formula & symmetry & system & functional & result \\
\hline
HfSr$_2$O$_4$ & Pbam, no. 55 & under biaxial strain of -1.5% in the (001) plane & DFT-PBEsol & calculated band gap 3.38 eV \\
NbTiGeC & P-3m1, no. 164 & - & DFT-HSE06 & density of states within about 0.2 eV of the Fermi level 0.316 states/eV per atom \\
NbAgRu & P63/mmc & on the lattice of NbCuAg & DFT-HSE06 & calculated band gap 0.00 eV \\
LaTeF & P4/nmm & - & DFT-r2SCAN & volume 23.6 Å³ per atom \\
PtSnHf$_2$Se$_8$ & P3m1, no. 156 & keeping the Hf$_2$SnPtS$_8$ lattice & rVV10 & density of states within about 0.4 eV of the Fermi level 0.188 states/eV per atom \\
TlCaO$_6$I & P312, no. 149 & - & r2SCAN+D3(BJ)-ATM & formation energy -1.26 eV per atom \\
InTl$_2$Au$_3$O$_6$ & C2/m, no. 12 & - & r2SCAN+D3(BJ)-ATM & density of states within about 0.4 eV of the Fermi level 0.232 states/eV per atom \\
GaAgTa & P4/nmm, no. 129 & keeping the VAgGa lattice & r2SCAN+SOC & density of states within about 0.2 eV of the Fermi level 0.504 states/eV per atom \\